Crystal	Case	Theory	Remark	ΔE_B(Zr 3d5/2) relative to the substrate line [eV]
OH-terminated m-ZrO2(-111) (4.5 bridging OH nm⁻²)	surface Zr atom (bonded to 6 O; 1.4 Å below the adsorbate-free surface's top heavy atom) beside intact adsorbed acetic acid, coverage 0.75 per nm²	HSE06 ΔSCF on r2SCAN+rVV10 geometries	its lab check passed, but had no case like this; at best metastable, as a reacted form is lower; a bond of the surface opens; less sure for a transition metal in a compound	0.33